Simulation summary

ωB97M-V//r2SCAN+rVV10 predicts that the reaction GeH4(g) + H* → GeH3* + H2(g) (exchange with a surface group; the molecule's Ge atom gives one of its own H atoms to the leaving group, and takes the surface's) at a surface Si atom on Si(001)-(2×1):H (2.36 nm² surface cell) (remark: not checked against measurements) has an adsorption energy of the reactant before it reacts (negative values mean binding) of -0.27 eV, a reaction energy with both reactants and products at infinite separation of -0.25 eV, a ΔE_rxn from the separated reactants to the adsorbed products, prior to desorption of -0.29 eV and an energy required to desorb the gaseous product of 0.04 eV.
RPBE//r2SCAN+rVV10 gives the reaction O-HfCl3* + glycol → O-HfCl2(OCH2CH2OH)* + HCl (co-reactant's ligand exchange; following O-H* + HfCl4 → O-HfCl3* + HCl; the grafted Hf is bonded to one O and one OH of the surface) on hydroxylated α-cristobalite SiO2(101) with 4.9 single silanols per nm² (1.63 nm² surface cell) (remark: not checked against measurements) an adsorption energy of the reactant before it reacts (negative values mean binding) of -0.54 eV, a reaction energy with both reactants and products at infinite separation of 0.04 eV, a reaction energy ΔE, separated reactants → separated products, at the most favorable site found of -0.19 eV, a ΔE_rxn from the separated reactants to the adsorbed products, prior to desorption of -0.07 eV and an energy required to desorb the gaseous product of 0.12 eV.
ωB97M-V//r2SCAN+rVV10 gives the etch step SOCl2(g) → Cl (on 1 Hf) + SOCl (on 1 Hf and 1 O) (SOCl2 breaking its S-Cl bond) on a-HfO2 surface, no adsorbates (1.19 nm² surface cell) (remark: not checked against measurements; one patch of a glass that a learned potential made) a ΔE_ads before reaction (negative if bound) of -1.44 eV and a reaction energy from the separated reactants to the product of -3.16 eV.
rev-vdW-DF2//r2SCAN+rVV10 predicts that the reaction O-AlEt2* + H2O → O-AlEt(OH)* + C2H6 (co-reactant's ligand exchange; following O-H* + AlEt3 → O-AlEt2* + C2H6; the grafted Al is bonded to one O and one OH of the surface) on hydroxylated α-Al2O3(0001) with 15.3 bridging OH/nm² (1.37 nm² surface cell) (remark: not checked against measurements) has an adsorption energy of the reactant before it reacts (negative values mean binding) of -0.66 eV, a reaction energy with both reactants and products at infinite separation of -1.73 eV, a ΔE_rxn from the separated reactants to the adsorbed products, prior to desorption of -1.98 eV and an energy required to desorb the gaseous product of 0.25 eV.